cubic ScCdNi4 (space group F-43m, No. 216) by mBEEF => DOS near E_F (about ±0.2 eV) 0.593 states/eV per atom
TaGe (space group P213) by PBEsol => DOS near E_F (about ±0.2 eV) 0.320 states/eV per atom
delta-TiN by r²SCAN => DOS near E_F (about ±0.2 eV) 0.408 states/eV per atom, ⟨v_F⟩ 7.259 10⁵ m/s, direction-averaged Drude plasma frequency 7.849 eV, orientation-averaged ρλ product 6.037 10⁻¹⁶ Ω m²; vs lab value: plasma energy 7 eV
tetragonal ordered Zr0.25Ti0.75N (space group I4/mmm, No. 139) by PBEsol => DOS near E_F (about ±0.2 eV) 0.407 states/eV per atom
tetragonal Rh2CuAl (space group P4/mmm, No. 123) by r²SCAN => DOS near E_F (about ±0.2 eV) 0.951 states/eV per atom, ⟨v_F⟩ 2.877 10⁵ m/s, direction-averaged Drude plasma frequency 4.873 eV, ħω_p,ab 4.651 eV, free-carrier plasma energy in the c direction 5.290 eV, orientation-averaged ρλ product 8.095 10⁻¹⁶ Ω m²
rhombohedral SrIrZn2 (space group R3m, No. 160), -1.5% (0001) biaxial strain by SG4 => DOS near E_F (about ±0.2 eV) 0.462 states/eV per atom, ⟨v_F⟩ 4.168 10⁵ m/s, E_strain 7.632 meV atom⁻¹, average in-plane stress (σ_xx + σ_yy)/2 (tensile > 0) -3.553 GPa
orthorhombic Eu2Pd3 (space group Immm, No. 71) by PBEsol+SOC => DOS near E_F (about ±0.2 eV) 2.959 states/eV per atom, largest atomic spin magnetic moment 6.468 Bohr magnetons, largest magnitude of the atomic orbital moment μ_L 0.489 Bohr magnetons
Y3Au2Ga (space group P4/mmm), +1.5% uniaxial strain along [100] by PBEsol => DOS near E_F (about ±0.2 eV) 0.596 states/eV per atom, E_strain 1.356 meV atom⁻¹, uniaxial stress (tension positive) 1.018 GPa
tetragonal MoRh (space group P4/mmm, No. 123) by PBEsol => DOS near E_F (about ±0.2 eV) 0.512 states/eV per atom, ⟨v_F⟩ 7.328 10⁵ m/s, arithmetic mean of the Voigt and Reuss shear moduli 160.2 GPa, Hill-averaged Young's modulus 407.8 GPa, total-energy difference E − E_Pmma 16.30 meV atom⁻¹, ν_VRH 0.273
V6RuMo (space group Amm2) by PBEsol => DOS near E_F (about ±0.2 eV) 1.010 states/eV per atom, arithmetic mean of the Voigt and Reuss shear moduli 64.55 GPa, Hill-averaged Young's modulus 177.1 GPa, ν_VRH 0.372, polycrystalline P-wave velocity 6.323 km s⁻¹, aggregate shear-wave velocity V_S 2.855 km s⁻¹
tetragonal RhPt3Zn4 (space group P4/mmm, No. 123), [100], [001] shear strain component = +3% by r²SCAN => DOS near E_F (about ±0.2 eV) 0.196 states/eV per atom, E_strain 4.076 meV atom⁻¹, shearing stress (τ) 3.135 GPa
tetragonal NbCoSi (space group P4/nmm, No. 129) by PBEsol => DOS near E_F (about ±0.2 eV) 0.465 states/eV per atom, arithmetic mean of the Voigt and Reuss shear moduli 126.6 GPa, Hill-averaged Young's modulus 320.6 GPa, elastic modulus C11 358.8 GPa, elastic modulus C12 167.7 GPa, elastic modulus C13 145.0 GPa
rhombohedral Ca2Rh3Cu (space group R-3m, No. 166) by MGGAC => DOS near E_F (about ±0.2 eV) 0.843 states/eV per atom
orthorhombic PtPd (space group Pmmn, No. 59) by WC => DOS near E_F (about ±0.2 eV) 1.975 states/eV per atom, ⟨v_F⟩ 2.669 10⁵ m/s
ScTiSnN (space group P-6m2) by PBEsol => DOS near E_F (about ±0.2 eV) 0.495 states/eV per atom, arithmetic mean of the Voigt and Reuss shear moduli 87.85 GPa, Hill-averaged Young's modulus 216.9 GPa, elastic modulus C11 247.6 GPa, elastic modulus C12 83.80 GPa, elastic modulus C13 74.70 GPa
hexagonal CaLiAl (space group P-62m, No. 189) by HSE06 (remark: doubtful) => DOS near E_F (about ±0.2 eV) 0.793 states/eV per atom